## a-InGaZnO4, Zn atom (bonded to 4 O; 3.73 Å from the defect) at an O vacancy holding one H (charge -1; as H on metal; the missing O was bonded to 2 Ga and 2 Zn; nearest metals Zn at 2.0 Å, Ga at 2.0 Å, Zn at 2.0 Å, Ga at 2.4 Å and Zn at 3.3 Å)
r²SCAN results
remark: such values missed their lab check; a learned potential made the glass; metals trap two of the electrons, and in HSE06 such forms are almost never as stable as charge +1
⁶⁷Zn C_Q: -17.9 MHz
asymmetry parameter η of the electric field gradient tensor: 0.65